Simulation summary

When isolated Ag(ads) on biaxially strained Al(111) (ε = −3%, compressive) is calculated with r2SCAN+rVV10, the shortest distance to an Al atom at the most stable adsorption site is 2.59 angstrom, the zad − z_top(clean) at the lowest-energy site is 2.01 angstrom, the Bader partial charge at the energetically preferred site is -0.84 e, the unsigned Hirshfeld spin moment of the adatom in its ground-state adsorption site is 0.00 μ_B and the hcp−fcc hollow-site energy difference is 0.008 eV.